monoclinic MnRuSi₂ [P2₁, monoclinic] was studied in r2SCAN, where its K0 equals 184 GPa.
Within r2SCAN+rVV10, orthorhombic Mn₂SiTe₄ [Pnma, orthorhombic] is found to have a K0 of 42 GPa.